DFT results

1. amorphous SiO₂ with 4.1 × 10¹⁴ F atoms/cm², butanethiol adsorbed, 1.45 nm² surface unit cell: transition-state theory on optB88-vdW//r²SCAN+rVV10 (remark: not checked against measurements; one patch of a glass that a learned potential made; the slab has a lower form) Arrhenius activation energy of molecular desorption (250 °C) 0.74 eV, log10 of the rate constant of molecular desorption in s⁻¹ (150 °C) 8.2, log10 of the rate constant of molecular desorption in s⁻¹ (250 °C) 9.9, log10 of the rate constant of molecular desorption in s⁻¹ (350 °C) 11.0, log10 of the rate constant of molecular desorption in s⁻¹ (450 °C) 11.8